DFT-HSE06 gives HoTeI in Pmmn (remark: 4f levels left out) a theoretical least direct gap of 2.03 eV and a theoretical band gap with spin-orbit coupling of 1.76 eV. DFT-r2SCAN predicts that calcium niobium oxide (CaNb2O6) in Pbcn has an energy of the cheapest swap of two unlike atoms of 2.40 eV. r²SCANh predicts that calcium zirconium nitride (CaZrN2) in R-3m has a formation energy of -1.8 eV/atom. r²SCAN+rVV10 gives sodium palladium fluoride (Na2PdF5) in C2/c a mean surface energy of the equilibrium shape of 0.44 J/m², a share of the equilibrium shape on its main form of face of 38 %, a flatness of the equilibrium shape of 1.22, an elongation of the equilibrium shape of 1.14, a sphericity of the equilibrium shape of 0.874 and a formation energy of a 5 nm particle of -2.248 eV per atom.